First-principles data

Crystal & Symmetry & Functional & Remark & Result \\
\hline
orthorhombic CrWNb3SiB2 & Fmm2, #42 & r²SCAN & - & elastic shear modulus 170 GPa; Young's modulus (Y) 418 GPa \\
tetragonal Al9Co10Mn & I4/m, #87 & r²SCAN & the magnetic order is undecided & maximum on-site magnetic moment 3.35 μ_B; magnetisation μ0M 0.00 T; absolute spin polarisation at the Fermi level 0.00 %; min(E_non-FM) − EFM -2 meV per magnetic atom \\